4H-SiC (P6₃mc), S substituting for C, 4H, hexagonal C site, charge state +2 by HSE06 (partly with r2SCAN force constants) + T-matrix (remark: not checked against measurements; the defect's scattering is probably a little low; a weak resonance can come from the cell's size) => resonance frequency for phonon scattering 7.3 THz